Crystal & Space group & Case & Theory & Remark & Result \\
\hline
TaSi2 & P6222 & free-standing 0.87 nm diameter [0001] nanowire, 27 atoms per repeat, as Ta9Si18, 300 K, current along the wire & PBEsol on rescaled r2SCAN geometries & not checked against measurements; partly reconstructed from the ideal cut & ballistic quantum conductance at ΔEF = -0.2 eV 1.58 G₀; ballistic quantum conductance at ΔEF = -0.1 eV 1.71 G₀; ballistic quantum conductance at ΔEF = +0.1 eV 1.54 G₀; ballistic quantum conductance at ΔEF = +0.2 eV 1.54 G₀ \\
Al2Au & Fm-3m & isolated [110] nanowire with a diameter of 1.49 nm, made, 41 atoms per repeat, as Al27Au14, 300 K, current along the wire & RPBE on rescaled r2SCAN geometries & not checked against measurements; partly reconstructed from the ideal cut & ballistic quantum conductance at ΔEF = -0.2 eV 11.3 G₀; ballistic quantum conductance at ΔEF = -0.1 eV 10.3 G₀; ballistic quantum conductance at ΔEF = +0.1 eV 13.4 G₀; ballistic quantum conductance at ΔEF = +0.2 eV 12.8 G₀ \\
Al3Pd2 & P-3m1 & isolated [2-1-10] nanowire with a diameter of 0.98 nm, made, 20 atoms per repeat, as Al12Pd8, 300 K, current along the wire & PBEsol + non-self-consistent spin-orbit coupling on rescaled r2SCAN geometries & not checked against measurements & ballistic quantum conductance at ΔEF = -0.2 eV 8.19 G₀; ballistic quantum conductance at ΔEF = -0.1 eV 8.15 G₀; ballistic quantum conductance at ΔEF = +0.1 eV 7.69 G₀; ballistic quantum conductance at ΔEF = +0.2 eV 7.29 G₀ \\
AlOs & Pm-3m & isolated [100] nanowire with a diameter of 0.96 nm, made, 16 atoms per repeat, as Al8Os8, 300 K, current along the wire & PBEsol on rescaled r2SCAN geometries & not checked against measurements; partly reconstructed from the ideal cut & ballistic quantum conductance at ΔEF = -0.2 eV 6.04 G₀; ballistic quantum conductance at ΔEF = -0.1 eV 8.55 G₀; ballistic quantum conductance at ΔEF = +0.1 eV 10.4 G₀; ballistic quantum conductance at ΔEF = +0.2 eV 7.63 G₀ \\
TaN & Fm-3m & isolated [110] nanowire with a diameter of 0.42 nm, made, 4 atoms per repeat, as Ta2N2, 300 K, current along the wire & RPBE on rescaled r2SCAN geometries & not checked against measurements; another spin state competes & ballistic conductance 2.05 G₀; ballistic conductance per unit cross-sectional area 1.14 ×10¹⁵ S/m²; ballistic conductance per unit area normalised by its bulk value 0.707; conductivity ratio σ/σ_bulk assuming equal, constant relaxation times 0.477; ratio of majority-spin to total ballistic conductance 71 % \\
AlTi & P4/mmm & isolated [110] nanowire with a diameter of 0.93 nm, made, indices of the four-atom cell, 12 atoms per repeat, as Al6Ti6, 300 K, current along the wire & r²SCAN & not checked against measurements; a lower magnetic state may have been missed; magnetic here, unlike the bulk, perhaps spuriously & ballistic quantum conductance at ΔEF = -0.2 eV 5.22 G₀; ballistic quantum conductance at ΔEF = -0.1 eV 3.27 G₀; ballistic quantum conductance at ΔEF = +0.1 eV 2.77 G₀; ballistic quantum conductance at ΔEF = +0.2 eV 2.49 G₀ \\